We ran DFT-LDA on RbCuPb<sub>2</sub>Cl<sub>6</sub> (space group P4/mmm) and found that its formation energy is -0.90 eV/atom.
When HfZrS<sub>4</sub> (space group R-3m) is calculated with DFT (PBE), the volume is 19.4 Å³/atom.